* La1 O6 Sb1 Ta1 (P312): LAK (remark: doubtful: it includes the strain energy of another functional's geometry) formation energy -2.81 eV/atom